Simulation summary

RbZnAs (P63/mmc) by DFT (LDA) → me* 0.04 m0
ZrTiMoCu (#216) by PET-MAD-S 1.6 (machine-learned potential) → bulk modulus B 134 GPa
In₂AlP₂As (#156), ε_biax = -3% in the (0001) plane by DFT-PBEsol → min. optical phonon freq. at Γ (imag. as negative) 45.89 cm-1, average κL at 300 K 27.32 W/(m K), κ_lat ⊥ c at 300 K 28.73 W/(m K), lattice thermal conductivity κL along c at 300 K 24.51 W/(m K), lattice thermal conductivity (κxx + κyy + κzz)/3 at 300 K with one isotope per element 27.39 W/(m K)
Zr2ZnIn (P4/mmm) by HISS → DOS within ~0.4 eV of EF 0.644 states/eV per atom
Sr₂LaNbO₆ (#12) by MACE-MPA-0+D3(BJ) (machine-learned potential) → V/N 15.3 A^3/atom
Zr₃AgAu₅Al₃ (#44) by PET-OMat-S (machine-learned potential) → V/N 18.4 A^3/atom
AgGaSTe (#24) by SevenNet-l3i5 (machine-learned potential) → enthalpy of formation -0.37 eV per atom
sodium hydrogen selenide (#160) by RPA@r2SCAN (remark: doubtful: it includes the strain energy of another functional's geometry) → enthalpy of formation -0.73 eV per atom [expt.: NaHSe (phase not stated): formation enthalpy = -27.8 kcal/mol (298 K)]